LiPO2 [P21/m, monoclinic]
functional: rev-vdW-DF2
lowest zone-centre optic mode frequency (negative when imaginary): 97.92 cm-1

ScRhSn [Pnma, orthorhombic]
functional: MACE-MPA-0 (machine-learned potential)
lowest zone-centre optic mode frequency (negative when imaginary): 52.07 cm-1

CsGeSbCl6 [P312, trigonal]
functional: MACE-MPA-0 (machine-learned potential)
lowest zone-centre optic mode frequency (negative when imaginary): -101.8 cm-1

LiCoC2O6 [R-3]
functional: DFT-PBEsol
lowest zone-centre optic mode frequency (negative when imaginary): 252.2 cm-1

Ti3AuIn2 [P4/mmm, tetragonal]
functional: MACE-MPA-0 (machine-learned potential)
lowest zone-centre optic mode frequency (negative when imaginary): 60.19 cm-1

Cd4BeS5 [R3m, rhombohedral]
functional: PET-MAD-S 1.6 (machine-learned potential)
lowest zone-centre optic mode frequency (negative when imaginary): 29.24 cm-1

Pt3Co3Al2 [Pmmm, orthorhombic]
functional: PET-OMat-S (machine-learned potential)
lowest zone-centre optic mode frequency (negative when imaginary): 63.95 cm-1

V4W [R-3m, rhombohedral]
functional: PET-OMat-S (machine-learned potential)
lowest zone-centre optic mode frequency (negative when imaginary): 164.5 cm-1